DFT results

Formula & System & Method & Remark & Result \\
\hline
hydroxylated low-cristobalite SiO2(101) with 4.9 non-geminal silanols per nm² & etch step (*O)SiF3 + HF(g) → *OH + SiF4(g) (HF breaking the last Si-O back bond; once the site has reacted with 2 HF), 1.63 nm² cell & transition-state theory on ωB97M-V//r2SCAN+rVV10 & r2SCAN+rVV10 missed its lab check on barriers & log10 of the reaction rate per free site (s⁻¹) from the gas at 1 Torr and 25 °C -9.3; log10 of the reaction rate per free site (s⁻¹) from the gas at 1 Torr and 250 °C -4.5; log10 of the reaction rate per free site (s⁻¹) from the gas at 1 Torr and 600 °C -1.8; log10 of the surface reaction rate constant in s⁻¹ at 25 °C, from the adsorbed state -8.7; log10 of the surface reaction rate constant in s⁻¹ at 250 °C, from the adsorbed state 0.3; log10 of the surface reaction rate constant in s⁻¹ at 600 °C, from the adsorbed state 5.1 \\
Si(110) surface with each topmost Si atom bonded to one H atom & etch step (*Si)(*SiH)2SiH + HBr(g) → (*SiH)2SiHBr + *SiH (HBr breaking the Si-Si back bond), 1.25 nm² cell & transition-state theory on HSE06-D3(BJ)//r2SCAN+rVV10 & r2SCAN+rVV10 missed its lab check on barriers & log10 of the reaction rate per free site in s⁻¹ from the gas phase at 1 Torr and 25 °C -29.6; log10 of the reaction rate per free site in s⁻¹ from the gas phase at 1 Torr and 250 °C -15.6; log10 of the reaction rate per free site in s⁻¹ from the gas phase at 1 Torr and 600 °C -8.0; log10 k (k in s⁻¹, reaction from the adsorbed state, 25 °C) -23.3; log10 k (k in s⁻¹, reaction from the adsorbed state, 250 °C) -8.2 \\
Si0.5Ge0.5(100)-(2×1), with one Cl on each dimer atom & etch step (*Ge)2SiCl2 + HCl(g) → (*Ge)SiCl3 + *GeH (HCl breaking the Si-Ge back bond; once the site has reacted with 1 Cl2), at the Si that starts bonded to Cl at 2.03, Cl at 2.09, Ge at 2.37 and Ge at 2.43 Å, whose 2.37 Å bond breaks, 1.22 nm² cell & transition-state theory on RPBE//r2SCAN+rVV10 & r2SCAN+rVV10 missed its lab check on barriers; a lower path may exist; includes the strain of a crowded layer; one random arrangement of the alloy; other bonds change too & log10 of the reaction rate per free site in s⁻¹ from the gas phase at 1 Torr and 25 °C -33.3; log10 of the reaction rate per free site in s⁻¹ from the gas phase at 1 Torr and 250 °C -18.1; log10 of the reaction rate per free site in s⁻¹ from the gas phase at 1 Torr and 600 °C -9.8 \\